DFT results

Q: What does PBEsol give for Sc5Sb4S in Immm?
A: The enthalpy of formation is -1.14 eV atom⁻¹.

Task: estimate the PET-MAD-S 1.6 (machine-learned potential) result for SrYF5 in Immm.
Answer: bulk elastic modulus 60 GPa

Task: estimate the r2SCAN+D3(BJ) result for C7H3F2P in P21/m.
Answer: computed energy gap 2.77 eV

Task: estimate the PBEsol result for PuO in R-3m (+2.4% strain along the [1-100] axis, no transverse cell relaxation).
Answer: maximum local spin moment 4.264 Bohr magnetons and uniaxial stress (tension positive) 6.531 GPa

Q: What does PET-OMat-S (machine-learned potential) give for La3Co7Pd2 in R-3m?
A: The lowest q = 0 optical phonon frequency ν_opt (minus sign if imaginary) is 36.07 1/cm.

Task: estimate the MS-PBEl result for TiTaSe4 in C2/m (remark: doubtful: it includes the strain energy of another functional's geometry).
Answer: enthalpy of formation -0.92 eV atom⁻¹

Q: What does BEEF-vdW give for FeRhNi4 in Amm2 (+2% biaxial strain in the (001) plane, other dimensions held)?
A: The net magnetic moment μ is 1.06 μ_B/atom.

Q: What does r2SCAN give for Ga2CuAgO4 in P-6m2?
A: The G_Hill is 57.51 GPa, the Hill-averaged Young's modulus is 155.0 GPa, the elastic constant C11 is 264.8 GPa, the elastic constant C12 is 93.91 GPa and the elastic constant C13 is 92.72 GPa.

Task: estimate the PBEsol result for Al4B3As7 in Imm2.
Answer: bulk elastic modulus 91 GPa

Q: What does r2SCAN give for caesium nitrite in P3121?
A: The enthalpy of formation is -1.01 eV atom⁻¹.
Measurements on CsNO2 (Pm-3m) find a formation enthalpy of -85 kcal/mol (298 K).

Q: What does PET-OMat-S (machine-learned potential) give for CoPd3 in P63/mmc?
A: The elastic constant C44 is 36.25 GPa, the Hill-averaged Poisson ratio is 0.364, the aggregate compressional wave velocity V_P is 4.561 km s⁻¹, the v_t (polycrystal) is 2.107 km s⁻¹ and the Debye temperature from elastic wave velocities is 290.4 K.

Task: estimate the rVV10+SOC result for C15 HfW2 in Fd-3m.
Answer: density of states N(E) averaged over approximately E_F ± 0.2 eV 0.454 states/eV per atom

Task: estimate the BEEF-vdW result for Cr3W2 in C2/m.
Answer: computed energy gap 0.00 eV

Task: estimate the PET-OMat-S (machine-learned potential) result for ZrNb3Fe in R3m.
Answer: enthalpy of formation 0.10 eV atom⁻¹

Q: What does r2SCAN give for Ta3NbO5 in Cm?
A: The density of states N(E) averaged over approximately E_F ± 0.2 eV is 0.304 states/eV per atom.

Q: What does HSE06 give for HfPd2NiGe2 in P-4m2 (remark: doubtful: it includes the strain energy of another functional's geometry)?
A: The enthalpy of formation is -0.38 eV atom⁻¹.